First-principles data

Compound, Space group, Theory, Result
InAlB2Sb2P2, Pmm2, GGA-PBEsol, V/N 19.6 Å³ per atom
OsTi2, "P-3m1, trigonal", SevenNet-l3i5 (machine-learned potential), K0 192 GPa